First-principles data

compound; symmetry; system; theory; remark; result; measured
diamond (carbon); -; -0.5% uniaxial strain along [110]; Tersoff (force field); -; "energy difference ΔE with respect to the unstrained lattice 0.542 meV/atom; tension-positive uniaxial stress -6.151 GPa"; -
rhombohedral Li2Cu; R3m; -; rev-vdW-DF2; doubtful; DOS within ~0.2 eV of EF 0.365 states/eV per atom; -
trigonal Ag2ClI; P3m1; -; GFN1-xTB (tight binding); -; electron band mass 0.69 m_0; -
rhombohedral CdZnSn2O6; R3; -1% uniaxial strain along [11-20]; r2SCAN meta-GGA; -; "unit-cell parameter c 14.51 Å; crystal density 6.958 g/cm^3; mean nearest-neighbour distance 2.060 Å; shortest Sn–neighbor distance in the first coordination shell 2.031 Å; d_max from Sn to its first coordination shell 2.139 Å; average lateral strain 0.380 %"; -
hexagonal BaTiO3 (barium titanium oxide); P6_3/mmc; -; r2SCAN meta-GGA; -; theoretical electronic band gap 2.10 eV; BaTiO3 (perovskite): band gap 3.2 eV (approximate, undoped)
cubic PtAg3; Pm-3m; +2.25% biaxial strain in the (001) plane, other dimensions held; SevenNet-l3i5 (machine-learned potential); without LO-TO splitting; ω_max(Γ) 150 1/cm; -
In2GaAlN4; Pm; +5.4% shear strain between [001] and [010]; DFT (PBE); -; "energy difference ΔE with respect to the unstrained lattice 8.521 meV/atom; shearing stress 3.754 GPa"; -
WMoSe2Te2; P-6m2; +2.4% biaxial strain in the (0001) plane, other dimensions held; rev-vdW-DF2; doubtful; energy difference ΔE with respect to the unstrained lattice 14.43 meV/atom; -